Crystal & Space group & Case & Method & Result \\
\hline
antifluorite lithium selenide & - & - & PBEsol & mean electron mass 0.37 m_e \\
Li2ZrN2 & P-3m1 & -0.8% biaxial strain in the (0001) plane & HSE06@PBE & calculated smallest direct gap 3.590 eV \\